r2SCAN molecular dynamics predicts that the recoil ejection of WF from the surface of (110) surface of tungsten, initially bare, with 7.1 fluorine atoms added per square nanometer (single trajectory, E_recoil = 11.99 eV, whole-group kick of WF (shared ligands counted) outward along the normal, 10 W-W + 1 W-F + 1 F-W anchoring bonds, W depth 1.55 Å below the highest atom, 0.85 nm² cell at 0 K) has a ΔPE at 16.02 fs of 1.34 eV, a ΔPE at 33.33 fs of 3.21 eV, a ΔPE at 51.21 fs of 4.80 eV, a ΔPE at 74.23 fs of 6.23 eV, a ΔPE at 100.27 fs of 7.39 eV and a ΔPE at 134.67 fs of 8.64 eV.

r2SCAN molecular dynamics predicts that one impact of a neutral 50 eV Xe atom on clean (-111) surface of monoclinic HfO2 (0° off-normal, 0 K slab, initial line of flight 0.80 Å from O (z = 1.2 Å) and 1.59 Å from Hf (z = 1.2 Å), depth z positive into the slab from the outermost host atom) (remark: one trajectory, not a mean) has a ΔPE at 1.3 fs of -0.05 eV, a ΔPE at 8.9 fs of -0.08 eV, a ΔPE at 16.5 fs of 0.04 eV, a ΔPE at 24.1 fs of 1.07 eV, a ΔPE at 31.8 fs of 5.50 eV and a ΔPE at 40.4 fs of 15.29 eV.

r2SCAN molecular dynamics gives one impact of a neutral 75 eV Ar atom on Br-terminated Si(100)-(2×1) (one Br per dimer atom) (θ = 0°, impact point 0.1 Å from the uppermost Si atom, impact parameter 0.77 Å to an Br at +2.1 Å and 0.10 Å to an Si at 0 Å relative to the top, T_s = 0 K, depth positive below the highest host atom, negative above) (remark: the total energy wasn't well conserved; one trajectory, not a mean) a ΔPE at 335.4 fs of 33.15 eV and a ΔPE at 671.4 fs of 24.48 eV.

r2SCAN molecular dynamics gives the recoil ejection of TiCl from the surface of pristine TiN(100) after an uptake of 8.4 Cl atoms nm⁻² (individual trajectory after a 10.87 eV surface-normal kick toward the vacuum on TiCl as a whole, linked to the slab by 5 Ti–N bonds, its Ti located 2.21 Å below the uppermost atom, 0.71 nm² cell at 0 K) a ΔPE at 10.25 fs of 0.67 eV, a ΔPE at 21.51 fs of 1.94 eV, a ΔPE at 33.32 fs of 3.38 eV, a ΔPE at 46.19 fs of 3.95 eV, a ΔPE at 60.48 fs of 4.02 eV and a ΔPE at 74.55 fs of 4.27 eV.

r2SCAN molecular dynamics gives the recoil ejection of Ru from the surface of Ru(0001), with a quarter layer of O in hcp hollows (2×2) (out-of-plane outward kick to Ru, recoil energy 9.66 eV, surface bonds 10 Ru-Ru and 1 Ru-O, 1.14 Å below the highest atom, 1.01 nm² cell, T 0 K, one MD run) a ΔPE at 127.47 fs of 8.04 eV and a ΔPE at 163.47 fs of 8.38 eV.